Calculated properties

Within HSE06 ΔSCF on r2SCAN geometries, a Ga atom (with a share of the trapped electrons; neighbours O at 1.84, 1.86 and 1.92 Å; nearest metal In at 2.63 Å; 1.71 Å from the defect) at an O vacancy holding one H (charge -1; as H on metal; the missing O was bonded to 2 In, 1 Ga and 1 Zn; nearest metals Zn at 1.7 Å, Ga at 1.7 Å, In at 2.0 Å, In at 2.3 Å and Zn at 3.2 Å) in non-crystalline InGaZnO₄ formed by cooling at 3 kelvin per picosecond (remark: not checked against measurements; a learned potential made the glass; it may ionize in a larger cell; metals trap two of the electrons, and in HSE06 such forms are almost never as stable as charge +1; without the cell's charged background, about 0.2 eV higher per unit of positive charge) is found to have an E_B(Ga 2p) − ⟨E_B(Ga 2p, defect-free film)⟩ of -0.51 eV.